gas-phase protolytic ligand exchange between NbBr5 and (CH3)3CNH2 forming Nb((CH3)3CNH)Br4 and HBr / transition-state theory with Eckart tunneling on ωB97M-V//ωB97X-D3(BJ) (remark: this method missed its lab check on rates) / log10 k at 100 °C (high-pressure limit, k in cm³ molecule⁻¹ s⁻¹): -20.5 / log10 k at 200 °C (high-pressure limit, k in cm³ molecule⁻¹ s⁻¹): -19.5 / log10 k at 300 °C (high-pressure limit, k in cm³ molecule⁻¹ s⁻¹): -18.8 / log10 k at 400 °C (high-pressure limit, k in cm³ molecule⁻¹ s⁻¹): -18.3
gas-phase protolysis Cu(P(CH3)3)(acac) + HCl → Cu(P(CH3)3)Cl + Hacac, Hacac: acetylacetone (enol), acac: acetylacetonate / transition-state theory with Eckart tunneling on r2SCAN-D4//ωB97X-D3(BJ) (remark: the same calculation in ωB97M-V missed its lab check on rates; overstated, as the saddle lies below the reactants) / log10 k at 100 °C (high-pressure limit, k in cm³ molecule⁻¹ s⁻¹): -10.7 / log10 k at 200 °C (high-pressure limit, k in cm³ molecule⁻¹ s⁻¹): -11.5 / log10 k at 300 °C (high-pressure limit, k in cm³ molecule⁻¹ s⁻¹): -11.9 / log10 k at 400 °C (high-pressure limit, k in cm³ molecule⁻¹ s⁻¹): -12.2
bimolecular gas-phase abstraction step Cl + RhH(CO)4 → Rh(CO)4 + HCl / transition-state theory with Eckart tunneling on CCSD(T)//ωB97X-D3(BJ) (remark: not checked against measurements; in ωB97M-V at 300 °C it's limited by collisions, so only an upper bound; overstated, as the saddle lies below the reactants; its basis overbinds saddles with such heavy atoms, so the barrier is probably too low) / log10 k at 100 °C (high-pressure limit, k in cm³ molecule⁻¹ s⁻¹): -9.4 / log10 k at 200 °C (high-pressure limit, k in cm³ molecule⁻¹ s⁻¹): -9.3 / log10 k at 300 °C (high-pressure limit, k in cm³ molecule⁻¹ s⁻¹): -9.3 / log10 k at 400 °C (high-pressure limit, k in cm³ molecule⁻¹ s⁻¹): -9.3
the gas-phase ligand exchange HfF4 + BCl3 → HfClF3 + BCl2F / transition-state theory with Eckart tunneling on r2SCAN-D4//ωB97X-D3(BJ) (remark: not checked against measurements; overstated, as the saddle lies below the reactants) / log10 k at 100 °C (high-pressure limit, k in cm³ molecule⁻¹ s⁻¹): -12.2 / log10 k at 200 °C (high-pressure limit, k in cm³ molecule⁻¹ s⁻¹): -12.5 / log10 k at 300 °C (high-pressure limit, k in cm³ molecule⁻¹ s⁻¹): -12.6 / log10 k at 400 °C (high-pressure limit, k in cm³ molecule⁻¹ s⁻¹): -12.7
gas-phase reaction MoH2Cp2 + SiCl(OSiH3)3 → MoHCp2Cl + SiH(OSiH3)3, second reactant: a molecular model of a chloride; surface modeled: silica / transition-state theory with Eckart tunneling on PBE0-D3(BJ)//ωB97X-D3(BJ) (remark: not checked against measurements; another path may be far faster) / log10 k at 100 °C (high-pressure limit, k in cm³ molecule⁻¹ s⁻¹): -36.4 / log10 k at 200 °C (high-pressure limit, k in cm³ molecule⁻¹ s⁻¹): -32.3 / log10 k at 300 °C (high-pressure limit, k in cm³ molecule⁻¹ s⁻¹): -29.5 / log10 k at 400 °C (high-pressure limit, k in cm³ molecule⁻¹ s⁻¹): -27.5
the gas-phase silylation MoH2(EtCp)2 + SiH4 → MoH(EtCp)2(SiH3) + H2 / transition-state theory with Eckart tunneling on ωB97M-V//ωB97X-D3(BJ) (remark: not checked against measurements) / log10 k at 100 °C (high-pressure limit, k in cm³ molecule⁻¹ s⁻¹): -42.8 / log10 k at 200 °C (high-pressure limit, k in cm³ molecule⁻¹ s⁻¹): -36.8 / log10 k at 300 °C (high-pressure limit, k in cm³ molecule⁻¹ s⁻¹): -32.8 / log10 k at 400 °C (high-pressure limit, k in cm³ molecule⁻¹ s⁻¹): -30.0
formation of Al(CH3CH)(C2H5)2 and NH3 from Al(C2H5)3 and NH2 via gas-phase abstraction / transition-state theory with Eckart tunneling on PW6B95-D3(BJ)//ωB97X-D3(BJ) (remark: in ωB97M-V at 300 °C it's limited by collisions, so only an upper bound; overstated, as the saddle lies below the reactants) / log10 k at 100 °C (high-pressure limit, k in cm³ molecule⁻¹ s⁻¹): -9.2 / log10 k at 200 °C (high-pressure limit, k in cm³ molecule⁻¹ s⁻¹): -9.2 / log10 k at 300 °C (high-pressure limit, k in cm³ molecule⁻¹ s⁻¹): -9.1 / log10 k at 400 °C (high-pressure limit, k in cm³ molecule⁻¹ s⁻¹): -9.2
gas-phase ligand exchange MoCp2Cl2 + SiH3N(CH3)2 → Mo(N(CH3)2)Cp2Cl + SiH3Cl / transition-state theory with Eckart tunneling on PW6B95-D3(BJ)//ωB97X-D3(BJ) (remark: not checked against measurements; part of the path wasn't followed, so the barrier may be higher) / log10 k at 100 °C (high-pressure limit, k in cm³ molecule⁻¹ s⁻¹): -35.8 / log10 k at 200 °C (high-pressure limit, k in cm³ molecule⁻¹ s⁻¹): -31.9 / log10 k at 300 °C (high-pressure limit, k in cm³ molecule⁻¹ s⁻¹): -29.3 / log10 k at 400 °C (high-pressure limit, k in cm³ molecule⁻¹ s⁻¹): -27.4
gas-phase conversion of Nb(CH3)3Cl2 to Nb(CH3O)(CH3)3Cl via protonolysis by CH3OH with release of HCl / transition-state theory with Eckart tunneling on r2SCAN-D4//ωB97X-D3(BJ) (remark: the same calculation in ωB97M-V missed its lab check on rates) / log10 k at 100 °C (high-pressure limit, k in cm³ molecule⁻¹ s⁻¹): -15.7 / log10 k at 200 °C (high-pressure limit, k in cm³ molecule⁻¹ s⁻¹): -15.4 / log10 k at 300 °C (high-pressure limit, k in cm³ molecule⁻¹ s⁻¹): -15.1 / log10 k at 400 °C (high-pressure limit, k in cm³ molecule⁻¹ s⁻¹): -14.9
formation of RhH(Me-amd)(SH)(CO)2 from Rh(Me-amd)(CO)2 and H2S by gas-phase oxidative addition, Me-amd: N,N'-dimethylacetamidinate / transition-state theory with Eckart tunneling on PBE0-D3(BJ)//ωB97X-D3(BJ) (remark: the same calculation in ωB97M-V missed its lab check on rates; may be far slower at low pressure) / log10 k at 100 °C (high-pressure limit, k in cm³ molecule⁻¹ s⁻¹): -22.5 / log10 k at 200 °C (high-pressure limit, k in cm³ molecule⁻¹ s⁻¹): -20.6 / log10 k at 300 °C (high-pressure limit, k in cm³ molecule⁻¹ s⁻¹): -19.4 / log10 k at 400 °C (high-pressure limit, k in cm³ molecule⁻¹ s⁻¹): -18.4
gas-phase reaction of TaBr5 with Al(N(CH3)2)3 giving Ta(N(CH3)2)Br4 and Al(N(CH3)2)2Br by ligand exchange / transition-state theory with Eckart tunneling on PW6B95-D3(BJ)//ωB97X-D3(BJ) (remark: not checked against measurements; in ωB97M-V at 300 °C it's limited by collisions, so only an upper bound; overstated, as the saddle lies below the reactants) / log10 k at 100 °C (high-pressure limit, k in cm³ molecule⁻¹ s⁻¹): -9.7 / log10 k at 200 °C (high-pressure limit, k in cm³ molecule⁻¹ s⁻¹): -9.7 / log10 k at 300 °C (high-pressure limit, k in cm³ molecule⁻¹ s⁻¹): -9.6 / log10 k at 400 °C (high-pressure limit, k in cm³ molecule⁻¹ s⁻¹): -9.6
gas-phase reaction MoCp2 + Si(OH)(NH2)3 → MoH(OSi(NH2)3)Cp2, second reactant: a molecular model of a silanol on nitride; surface modeled: silicon nitride / transition-state theory with Eckart tunneling on r2SCAN-D4//ωB97X-D3(BJ) (remark: not checked against measurements; needs a change of spin, so may be far slower; another path, which needs no crossing of spins, may set the rate) / decadic logarithm of the infinite-pressure rate coefficient in cm³ s⁻¹ molecule⁻¹ for the singlet route at 100 °C: -19.0 / decadic logarithm of the infinite-pressure rate coefficient in cm³ s⁻¹ molecule⁻¹ for the singlet route at 200 °C: -18.5 / decadic logarithm of the infinite-pressure rate coefficient in cm³ s⁻¹ molecule⁻¹ for the singlet route at 300 °C: -18.1 / decadic logarithm of the infinite-pressure rate coefficient in cm³ s⁻¹ molecule⁻¹ for the singlet route at 400 °C: -17.8
bimolecular oxidative-addition reaction between Ir(CH2CHCH2)(CO)3(g) and CH4(g) producing IrH(CH2CHCH2)(CH3)(CO)3(g) / transition-state theory with Eckart tunneling on r2SCAN-D4//ωB97X-D3(BJ) (remark: the same calculation in ωB97M-V missed its lab check on rates; may be far slower at low pressure) / log10 k at 100 °C (high-pressure limit, k in cm³ molecule⁻¹ s⁻¹): -34.7 / log10 k at 200 °C (high-pressure limit, k in cm³ molecule⁻¹ s⁻¹): -30.0 / log10 k at 300 °C (high-pressure limit, k in cm³ molecule⁻¹ s⁻¹): -26.9 / log10 k at 400 °C (high-pressure limit, k in cm³ molecule⁻¹ s⁻¹): -24.7
metathesis reaction MoOCl4 + Ga(CH3)3 → MoO(CH3)Cl3 + Ga(CH3)2Cl in the gas phase / transition-state theory with Eckart tunneling on ωB97M-V//ωB97X-D3(BJ) (remark: not checked against measurements; overstated, as the saddle lies below the reactants) / log10 k at 100 °C (high-pressure limit, k in cm³ molecule⁻¹ s⁻¹): -15.4 / log10 k at 200 °C (high-pressure limit, k in cm³ molecule⁻¹ s⁻¹): -15.4 / log10 k at 300 °C (high-pressure limit, k in cm³ molecule⁻¹ s⁻¹): -15.4 / log10 k at 400 °C (high-pressure limit, k in cm³ molecule⁻¹ s⁻¹): -15.3
gas-phase reaction MoO2Cl2 + CH3C(O)OH → MoO2(CH3C(O)O)Cl + HCl / transition-state theory with Eckart tunneling on PBE0-D3(BJ)//ωB97X-D3(BJ) (remark: the same calculation in ωB97M-V missed its lab check on rates) / log10 k at 100 °C (high-pressure limit, k in cm³ molecule⁻¹ s⁻¹): -17.9 / log10 k at 200 °C (high-pressure limit, k in cm³ molecule⁻¹ s⁻¹): -17.3 / log10 k at 300 °C (high-pressure limit, k in cm³ molecule⁻¹ s⁻¹): -16.8 / log10 k at 400 °C (high-pressure limit, k in cm³ molecule⁻¹ s⁻¹): -16.5
gas-phase conversion of In(CH3)I2 to InI3 via protonolysis by HI with release of CH4 / transition-state theory with Eckart tunneling on PBE0-D3(BJ)//ωB97X-D3(BJ) (remark: the same calculation in ωB97M-V missed its lab check on rates) / log10 k at 100 °C (high-pressure limit, k in cm³ molecule⁻¹ s⁻¹): -18.8 / log10 k at 200 °C (high-pressure limit, k in cm³ molecule⁻¹ s⁻¹): -17.8 / log10 k at 300 °C (high-pressure limit, k in cm³ molecule⁻¹ s⁻¹): -17.1 / log10 k at 400 °C (high-pressure limit, k in cm³ molecule⁻¹ s⁻¹): -16.5
the gas-phase ligand exchange WH2Cp2 + SiH3N(CH3)2 → WH(N(CH3)2)Cp2 + SiH4 / transition-state theory with Eckart tunneling on PW6B95-D3(BJ)//ωB97X-D3(BJ) (remark: not checked against measurements; part of the path wasn't followed, so the barrier may be higher) / log10 k at 100 °C (high-pressure limit, k in cm³ molecule⁻¹ s⁻¹): -47.7 / log10 k at 200 °C (high-pressure limit, k in cm³ molecule⁻¹ s⁻¹): -41.1 / log10 k at 300 °C (high-pressure limit, k in cm³ molecule⁻¹ s⁻¹): -36.7 / log10 k at 400 °C (high-pressure limit, k in cm³ molecule⁻¹ s⁻¹): -33.6
gas-phase ligand exchange PtH2(MeCp)(CH3) + AlH3 → PtH3(MeCp) + AlH2(CH3) / transition-state theory with Eckart tunneling on ωB97M-V//ωB97X-D3(BJ) (remark: not checked against measurements; part of the path wasn't followed, so the barrier may be higher) / log10 k at 100 °C (high-pressure limit, k in cm³ molecule⁻¹ s⁻¹): -18.0 / log10 k at 200 °C (high-pressure limit, k in cm³ molecule⁻¹ s⁻¹): -17.0 / log10 k at 300 °C (high-pressure limit, k in cm³ molecule⁻¹ s⁻¹): -16.4 / log10 k at 400 °C (high-pressure limit, k in cm³ molecule⁻¹ s⁻¹): -15.9
metathesis reaction SnH3(CH3) + BH3 → SnH4 + BH2CH3 in the gas phase / transition-state theory with Eckart tunneling on PBE0-D3(BJ)//ωB97X-D3(BJ) (remark: not checked against measurements) / log10 k at 100 °C (high-pressure limit, k in cm³ molecule⁻¹ s⁻¹): -16.9 / log10 k at 200 °C (high-pressure limit, k in cm³ molecule⁻¹ s⁻¹): -16.1 / log10 k at 300 °C (high-pressure limit, k in cm³ molecule⁻¹ s⁻¹): -15.5 / log10 k at 400 °C (high-pressure limit, k in cm³ molecule⁻¹ s⁻¹): -15.1
gas-phase conversion of GeCl4 to GeCl3OOH via protonolysis by H2O2 with release of HCl / transition-state theory with Eckart tunneling on ωB97M-V//ωB97X-D3(BJ) (remark: this method missed its lab check on rates) / log10 k at 100 °C (high-pressure limit, k in cm³ molecule⁻¹ s⁻¹): -27.1 / log10 k at 200 °C (high-pressure limit, k in cm³ molecule⁻¹ s⁻¹): -24.2 / log10 k at 300 °C (high-pressure limit, k in cm³ molecule⁻¹ s⁻¹): -22.3 / log10 k at 400 °C (high-pressure limit, k in cm³ molecule⁻¹ s⁻¹): -21.0
Cu(iPr-amd) + O → Cu(CH3CH(CH3)NC(CH3)NC(CH3)CH3) + OH (gas-phase abstraction), iPr-amd: N,N'-diisopropylacetamidinate / transition-state theory with Eckart tunneling on r2SCAN-D4//ωB97X-D3(BJ) (remark: not checked against measurements; in ωB97M-V at 300 °C it's limited by collisions, so only an upper bound; overstated, as the saddle lies below the reactants; the pair may be trapped as a complex) / log10 k at 100 °C (high-pressure limit, k in cm³ molecule⁻¹ s⁻¹): -9.2 / log10 k at 200 °C (high-pressure limit, k in cm³ molecule⁻¹ s⁻¹): -9.2 / log10 k at 300 °C (high-pressure limit, k in cm³ molecule⁻¹ s⁻¹): -9.1 / log10 k at 400 °C (high-pressure limit, k in cm³ molecule⁻¹ s⁻¹): -9.1
reaction BBr3(g) + SiH2Cl2(g) → BBr2SiHCl2(g) + HBr(g) / transition-state theory with Eckart tunneling on CCSD(T)//ωB97X-D3(BJ) (remark: not checked against measurements; its basis overbinds saddles with such heavy atoms, so the barrier is probably too low) / log10 k at 100 °C (high-pressure limit, k in cm³ molecule⁻¹ s⁻¹): -36.2 / log10 k at 200 °C (high-pressure limit, k in cm³ molecule⁻¹ s⁻¹): -31.7 / log10 k at 300 °C (high-pressure limit, k in cm³ molecule⁻¹ s⁻¹): -28.7 / log10 k at 400 °C (high-pressure limit, k in cm³ molecule⁻¹ s⁻¹): -26.6
formation of SiHI2 and CHF3 from SiH2I2 and CF3 via gas-phase abstraction / transition-state theory with Eckart tunneling on r2SCAN-D4//ωB97X-D3(BJ) / log10 k at 100 °C (high-pressure limit, k in cm³ molecule⁻¹ s⁻¹): -13.4 / log10 k at 200 °C (high-pressure limit, k in cm³ molecule⁻¹ s⁻¹): -13.4 / log10 k at 300 °C (high-pressure limit, k in cm³ molecule⁻¹ s⁻¹): -13.4 / log10 k at 400 °C (high-pressure limit, k in cm³ molecule⁻¹ s⁻¹): -13.3
metathesis reaction Pt(CH3)Cl(CO)2 + Al(CH3)3 → Pt(CH3)2(CO)2 + Al(CH3)2Cl in the gas phase / transition-state theory with Eckart tunneling on r2SCAN-D4//ωB97X-D3(BJ) (remark: not checked against measurements; overstated, as the saddle lies below the reactants) / log10 k at 100 °C (high-pressure limit, k in cm³ molecule⁻¹ s⁻¹): -13.4 / log10 k at 200 °C (high-pressure limit, k in cm³ molecule⁻¹ s⁻¹): -13.9 / log10 k at 300 °C (high-pressure limit, k in cm³ molecule⁻¹ s⁻¹): -14.1 / log10 k at 400 °C (high-pressure limit, k in cm³ molecule⁻¹ s⁻¹): -14.3
formation of ScBr2 and GeH3Br from ScBr3 and GeH3 via gas-phase abstraction / transition-state theory with Eckart tunneling on PBE0-D3(BJ)//ωB97X-D3(BJ) (remark: not checked against measurements; in ωB97M-V at 300 °C it's limited by the products' separation, so only an upper bound; a lower saddle may exist; overstated, as the saddle lies below the reactants) / log10 k at 100 °C (high-pressure limit, k in cm³ molecule⁻¹ s⁻¹): -20.6 / log10 k at 200 °C (high-pressure limit, k in cm³ molecule⁻¹ s⁻¹): -18.3 / log10 k at 300 °C (high-pressure limit, k in cm³ molecule⁻¹ s⁻¹): -16.7 / log10 k at 400 °C (high-pressure limit, k in cm³ molecule⁻¹ s⁻¹): -15.6
metathesis reaction SnCl2 + Al(C2H5)3 → Sn(C2H5)Cl + Al(C2H5)2Cl in the gas phase / transition-state theory with Eckart tunneling on PBE0-D3(BJ)//ωB97X-D3(BJ) (remark: not checked against measurements; in ωB97M-V at 300 °C it's limited by collisions, so only an upper bound; overstated, as the saddle lies below the reactants) / log10 k at 100 °C (high-pressure limit, k in cm³ molecule⁻¹ s⁻¹): -9.6 / log10 k at 200 °C (high-pressure limit, k in cm³ molecule⁻¹ s⁻¹): -9.6 / log10 k at 300 °C (high-pressure limit, k in cm³ molecule⁻¹ s⁻¹): -9.9 / log10 k at 400 °C (high-pressure limit, k in cm³ molecule⁻¹ s⁻¹): -10.6
gas-phase conversion of HfCl4 to Hf(CH3CH2O)Cl3 via protonolysis by CH3CH2OH with release of HCl / transition-state theory with Eckart tunneling on r2SCAN-D4//ωB97X-D3(BJ) (remark: the same calculation in ωB97M-V missed its lab check on rates) / log10 k at 100 °C (high-pressure limit, k in cm³ molecule⁻¹ s⁻¹): -12.6 / log10 k at 200 °C (high-pressure limit, k in cm³ molecule⁻¹ s⁻¹): -12.9 / log10 k at 300 °C (high-pressure limit, k in cm³ molecule⁻¹ s⁻¹): -13.1 / log10 k at 400 °C (high-pressure limit, k in cm³ molecule⁻¹ s⁻¹): -13.2
formation of SiH(CH2)(CH3)2 and CH4 from SiH(CH3)3 and CH3 via gas-phase abstraction / transition-state theory with Eckart tunneling on PBE0-D3(BJ)//ωB97X-D3(BJ) / log10 k at 100 °C (high-pressure limit, k in cm³ molecule⁻¹ s⁻¹): -16.8 / log10 k at 200 °C (high-pressure limit, k in cm³ molecule⁻¹ s⁻¹): -16.0 / log10 k at 300 °C (high-pressure limit, k in cm³ molecule⁻¹ s⁻¹): -15.4 / log10 k at 400 °C (high-pressure limit, k in cm³ molecule⁻¹ s⁻¹): -15.0
gas-phase conversion of Al(CH3)3 to Al(CH3)2Br via protonolysis by HBr with release of CH4 / transition-state theory with Eckart tunneling on PBE0-D3(BJ)//ωB97X-D3(BJ) (remark: the same calculation in ωB97M-V missed its lab check on rates; overstated, as the saddle lies below the reactants) / log10 k at 100 °C (high-pressure limit, k in cm³ molecule⁻¹ s⁻¹): -11.3 / log10 k at 200 °C (high-pressure limit, k in cm³ molecule⁻¹ s⁻¹): -11.6 / log10 k at 300 °C (high-pressure limit, k in cm³ molecule⁻¹ s⁻¹): -11.8 / log10 k at 400 °C (high-pressure limit, k in cm³ molecule⁻¹ s⁻¹): -11.9
gas-phase conversion of Nb(CH3)3Cl2 to Nb(HCOO)(CH3)2Cl2 via protonolysis by HCOOH with release of CH4 / transition-state theory with Eckart tunneling on PW6B95-D3(BJ)//ωB97X-D3(BJ) (remark: the same calculation in ωB97M-V missed its lab check on rates) / log10 k at 100 °C (high-pressure limit, k in cm³ molecule⁻¹ s⁻¹): -18.1 / log10 k at 200 °C (high-pressure limit, k in cm³ molecule⁻¹ s⁻¹): -17.6 / log10 k at 300 °C (high-pressure limit, k in cm³ molecule⁻¹ s⁻¹): -17.2 / log10 k at 400 °C (high-pressure limit, k in cm³ molecule⁻¹ s⁻¹): -16.9
gas-phase ligand exchange Sc(Me-amd)Cp2 + Si2H6 → ScHCp2 + CH3NC(CH3)N(CH3)SiH2SiH3, Me-amd: N,N'-dimethylacetamidinate / transition-state theory with Eckart tunneling on PBE0-D3(BJ)//ωB97X-D3(BJ) (remark: not checked against measurements) / log10 k at 100 °C (high-pressure limit, k in cm³ molecule⁻¹ s⁻¹): -28.8 / log10 k at 200 °C (high-pressure limit, k in cm³ molecule⁻¹ s⁻¹): -24.5 / log10 k at 300 °C (high-pressure limit, k in cm³ molecule⁻¹ s⁻¹): -22.1 / log10 k at 400 °C (high-pressure limit, k in cm³ molecule⁻¹ s⁻¹): -21.1
the gas-phase protolysis ReF6 + HCOOH → Re(HCOO)F5 + HF / transition-state theory with Eckart tunneling on ωB97M-V//ωB97X-D3(BJ) (remark: this method missed its lab check on rates; strong spin-orbit coupling is left out) / log10 k at 100 °C (high-pressure limit, k in cm³ molecule⁻¹ s⁻¹): -21.1 / log10 k at 200 °C (high-pressure limit, k in cm³ molecule⁻¹ s⁻¹): -19.8 / log10 k at 300 °C (high-pressure limit, k in cm³ molecule⁻¹ s⁻¹): -18.9 / log10 k at 400 °C (high-pressure limit, k in cm³ molecule⁻¹ s⁻¹): -18.3